{"compound": "SrMgC4", "space_group": "#12", "method": "HSE06", "mean distance from Mg to its 9 nearest neighbours [Å]": 2.656, "mean distance from Sr to its 9 nearest neighbours [Å]": 2.858}
{"compound": "Co2Ni3Si10", "space_group": "#139", "system": "silicon-site antimony (site 3 of 3), 10% Sb doping", "method": "r²SCAN+rVV10+SOC", "density of states within about 0.4 eV of the Fermi level [states/eV per atom]": 0.266}
{"compound": "Sc7Co2Se2", "space_group": "#44", "system": "scandium-site bismuth (next to 3 Se), on 1 of 21 sublattice sites", "method": "PET-OMat-S (machine-learned potential)", "substitution energy [eV]": 0.7}
{"compound": "hexagonal gallium(III) sulfide", "space_group": "#169", "system": "gallium-site sodium (site 2 of 2), on 1 of 12 sublattice sites", "method": "HSE06", "calculated widest gap near the Fermi level [eV]": 2.762, "calculated gap between filled and empty levels [eV]": 2.762, "observed": "undoped Ga2S3 (Cc): band gap = 3.2 eV"}
{"compound": "NbTeI3", "space_group": "#13", "system": "free-standing 2D crystal, 2 layers thick", "method": "vdW-DF3-opt1", "ionization potential [eV]": 5.2}
{"compound": "GaAl2PAs2", "space_group": "#71", "system": "(1 0 0) surface plane, slab thickness = 7.2 Å", "method": "r²SCAN", "mean distance to the nearest neighbour [Å]": 2.402, "distance between the film's outermost nuclei [Å]": 6.232, "shortest distance between two atoms [Å]": 2.328}
{"compound": "Zr5Ru4Cu", "space_group": "#123", "system": "(1 1 0) surface plane, slab thickness = 6.8 Å", "method": "HSE06", "calculated band gap [eV]": 0.0}
{"compound": "MgCd2Se3", "space_group": "#164", "system": "(10-10) surface plane, slab thickness = 10.3 Å", "method": "PBEsol", "electron affinity [eV]": 4.5}
{"compound": "LuAlH6", "space_group": "Fm-3m", "method": "r²SCAN", "energy of formation [eV per atom]": -0.2}
{"compound": "Sr5Ag2In", "space_group": "#69", "method": "rMS-RPBEl", "density of states within about 0.4 eV of the Fermi level [states/eV per atom]": 0.768}
{"compound": "La4BiAs2Te", "space_group": "#10", "system": "neutral vacant bismuth site, 32-atom simulation cell, with respect to the elemental phases", "method": "BEEF-vdW", "remark": "doubtful: it includes the strain energy of another functional's geometry", "defect formation energy [eV]": 2.8}
{"compound": "SrAg4Zn", "space_group": "#156", "method": "PBEsol", "density of states within about 0.4 eV of the Fermi level [states/eV per atom]": 0.403}
{"compound": "CaZnGe", "space_group": "P-6m2", "method": "r²SCAN", "density of states within about 0.4 eV of the Fermi level [states/eV per atom]": 0.223}
{"compound": "Y3Ag4InS8", "space_group": "#12", "system": "silver-site mercury (site 1 of 3), on 1 of 8 sublattice sites", "method": "r²SCAN0", "remark": "doubtful", "net spin moment of the cell [μB]": 0.000, "largest spin moment on one atom [μB]": 0.000}
{"compound": "RaCa2As2", "space_group": "#164", "system": "(11-20) surface plane, slab thickness = 4.9 Å", "method": "MS0", "calculated smallest direct gap [eV]": 1.459}
{"compound": "Mg2PN3", "space_group": "Cmc21", "system": "Se substituting for P, 1 in 6", "method": "r²SCAN", "substitution energy [eV]": 7.0}